{"formula": "ordered Ga0.25Al0.5In0.25As0.5P0.25Sb0.25", "sg": "Pm, no. 6", "xc": "DFT-HSE06", "calculated bandgap [eV]": 0.8}
{"formula": "TiGeN2O", "sg": "Cc, no. 9", "xc": "DD-PBE0", "calculated bandgap [eV]": 4.4}